intermetallic YCoAl (#63)
functional: r²SCAN
atomic volume: 17.8 Å³ per atom

L12 TiIr3
functional: r²SCAN
formation enthalpy: -0.78 eV per atom

CeInPaO6 (cerium indium protactinium oxide) (#63)
functional: r2SCAN+U
atomic volume: 12.8 Å³ per atom

LiCrVF6 (lithium chromium vanadium fluoride) (#163)
functional: r2SCAN+rVV10
volumetric mass density: 3.96 g cm⁻³
energy above the convex hull of competing phases: 13 meV per atom
E_coh per atom: 4.88 eV per atom

RbAl2I7 (rubidium aluminum iodide) (#43)
functional: GGA-PBE
magnetic moment: 0.00 μB/atom

Cs2Ba(O2)2 (#72)
functional: r²SCAN
volumetric mass density: 4.99 g cm⁻³
energy above the convex hull of competing phases: 11 meV per atom
E_coh per atom: 3.65 eV per atom

Li3CuMn2S4 (lithium copper manganese sulfide) (#111)
functional: GGA-PBE
volumetric mass density: 2.95 g cm⁻³
energy above the convex hull of competing phases: 22 meV per atom
E_coh per atom: 3.71 eV per atom

intermetallic PdTlPb6 (#87)
functional: r²SCAN
magnetic moment: 0.00 μB/atom

LiBiO2 (lithium bismuth oxide) (#111)
functional: r²SCAN
magnetic moment: 0.00 μB/atom

CsFe2F7 (cesium iron fluoride) (#71)
functional: r2SCAN+U
magnetic moment: 0.00 μB/atom

Li3CoCr3O8 (lithium cobalt chromium oxide) (#166)
functional: r2SCAN+U
modulus of rigidity: 77 GPa
tensile modulus: 191 GPa

Na3Sc2F9 (R32)
functional: r²SCAN
magnetic moment: 0.00 μB/atom

CsU2Se6 (cesium uranium selenide) (#71)
functional: r2SCAN+rVV10
volumetric mass density: 6.76 g cm⁻³
energy above the convex hull of competing phases: -3 meV per atom
E_coh per atom: 4.58 eV per atom
DOS at the Fermi level: 0.15 per eV per atom

Na4Pd7As6 (sodium palladium arsenide) (#229)
functional: r²SCAN
formation enthalpy: -0.50 eV per atom

K2TlTaTe4 (I-42m), temperature: 300, carriers: holes, doping: 19
functional: r2SCAN's bands with HSE06's correction to the gap (with spin-orbit coupling)
calculated SOC-corrected band gap: 1.84 eV

monoclinic Gd2O3 (C2/m)
functional: r²SCAN
formation enthalpy: -3.70 eV per atom
experiment: formation enthalpy = -1819.6 kJ/mol (monoclinic, 298 K)

Al4O5Cl2 (Immm)
functional: HSE06+D3
atomic volume: 11.7 Å³ per atom

CaPbTi2O6 (calcium lead titanium oxide) (#146)
functional: r²SCAN
magnetic moment: 0.00 μB/atom

NaFeTi3O8 (sodium iron titanium oxide) (#8)
functional: r2SCAN+U
formation enthalpy: -2.86 eV per atom

HfCl2 (Pnma)
functional: r2SCAN+rVV10
volumetric mass density: 6.33 g cm⁻³
energy above the convex hull of competing phases: 69 meV per atom
E_coh per atom: 4.92 eV per atom

PbTa2O6 (lead metatantalate) (#123), no spin
functional: r²SCAN
atomic volume: 13.8 Å³ per atom

C4O2S4 (#14)
functional: r2SCAN+D4
calculated energy gap: 2.50 eV

Sr3N2Te (#123)
functional: r²SCAN
formation enthalpy: -1.02 eV per atom

SrY2Fe2O7 (strontium yttrium iron oxide) (#136)
functional: r2SCAN+U
atomic volume: 12.3 Å³ per atom

Zr3Ta3Si2B2 (Pm)
functional: GGA-PBE
formation enthalpy: -0.66 eV per atom

intermetallic Ti4Nb13 (#87)
functional: GGA-PBEsol
atomic volume: 17.3 Å³ per atom

NiPtSe2 (nickel platinum selenide) (#84)
functional: r²SCAN
magnetic moment: 0.00 μB/atom

intermetallic LiMnAuAl (#216)
functional: r²SCAN
energy above the convex hull of competing phases: 9 meV per atom
DOS at the Fermi level: 0.16 per eV per atom

NaReSiN4 (#82)
functional: GGA-PBE
magnetic moment: 0.00 μB/atom

AlSbO4 (aluminum antimonate) (#109)
functional: GGA-PBE
volumetric mass density: 5.55 g cm⁻³
energy above the convex hull of competing phases: -98 meV per atom
E_coh per atom: 5.13 eV per atom

SrAl2Ge2 (strontium aluminum germanide) (#139)
functional: r²SCAN
formation enthalpy: -0.41 eV per atom

Ta8CoTe (tantalum cobalt telluride) (#59)
functional: r2SCAN+rVV10
atomic volume: 18.4 Å³ per atom